Crystal; Symmetry; System; Functional; Remark; Formation energy per atom [eV per atom]; experiment
boron nitride; P-6m2; started as P-6m2; rVV10; -; -1.35; BN (phase not stated): formation enthalpy -254.4 kJ/mol (298 K)
TiRuGe; P4/nmm; -; r²SCAN; -; -0.59; -
CsAu3S2; P-3m1; -; WC; -; -0.44; -
LaAl2Ge2; P-3m1; -; rSCAN; doubtful: it includes the strain energy of another functional's geometry; -0.56; -
GaBPSb; P3m1; -; PET-OMAD-S (machine-learned potential); -; -0.03; -
tetragonal strontium tungsten oxide; -; -; LDA; -; -3.00; formation enthalpy -1639.7 kJ/mol (tetragonal, 298 K)
Hf3BPb; Pm-3m; -; LDA; -; -0.31; -
BGaP2; P-4m2; -; LDA; -; -0.21; -
TiVC2; P4/mmm; -; MS2; doubtful: it includes the strain energy of another functional's geometry; -0.64; -
ordered CdSe0.75S0.25; P-43m; -; MS2; doubtful: it includes the strain energy of another functional's geometry; -0.58; -
Nb2CS MAX phase; -; -; GGA-PBEsol; -; -0.94; -
SnPb2S2Se; I4/mmm; -; GGA-PBEsol; -; -0.51; -
Sn2SiO4; Fd-3m; -; RPBE; -; -1.40; -
HfTi2C3; I4/mmm; -; LDA; -; -0.90; -
rock-salt tantalum(IV) carbide; Fm-3m; -; PET-OMat-S (machine-learned potential); -; -0.64; formation enthalpy -35 kcal/mol (298 K)
ZrIr3; P63/mmc; -; r²SCAN; -; -0.75; -
LaRuSi3; I4mm; -; GGA-PBEsol; -; -0.77; -
Sc4Cu3Au; Im-3m; -; rSCAN; doubtful: it includes the strain energy of another functional's geometry; -0.43; -
AuCuAl; F-43m; -; LDA; -; -0.13; -
cubic dimagnesium stannide; -; -; r2SCAN+D3(BJ)-ATM; -; -0.26; formation enthalpy -80.4 kJ/mol (298 K, derived from thermodynamic data)
KAlGe; P4/nmm; -; WC; -; -0.27; -
maldonite (Au2Bi); -; -; r²SCAN; -; 0.02; -
WTaCSi; Pmm2; -; PET-OMat-S (machine-learned potential); -; -0.04; -
NbAgCuAl; P4mm; -; GGA-PBEsol; -; -0.12; -
Cs2AgBiCl6 double perovskite; Fm-3m; -; r²SCAN; -; -1.57; -
MgLiBi; F-43m; -; GGA-PBEsol; -; -0.29; -
GaAl2PAs2; P3m1; -; PET-OMAD-S (machine-learned potential); -; -0.43; -
ordered In0.5Ga0.5N; P-4m2; -; revPBE; -; -0.13; -
CuRh3; Pm-3m; -; rSCAN; doubtful: it includes the strain energy of another functional's geometry; 0.10; -
HfZr2N3; P-3m1; -; r²SCAN; -; -1.93; -
Ag2CuTi; P3m1; -; PET-OMat-S (machine-learned potential); -; 0.07; -
Ni2AgSi; Fm-3m; -; PET-OMat-S (machine-learned potential); -; -0.07; -